When the band of the torsion of OH bonded to Si (mixed with the bend of OH bonded to Al; the lower in wavenumber of 2 such; one mode per cell) at the reacting site after the step Al-O-H* + Hf(NMe2)4 → Al-O-Hf(NMe2)3* + HNMe2 (earlier: AlMe3 monomer binds at O-H and loses Me as CH4, then H2O replaces the grafted group's Me with OH, releasing CH4 (twice)) on α-cristobalite SiO2(101) surface with 4.9 single silanol groups per nm² (in-plane cell area of 1.6 nm²) is calculated with r2SCAN+rVV10 (remark: such values missed their lab check in r2SCAN+rVV10; the product may have lower forms), the harmonic wavenumber is 936 cm-1.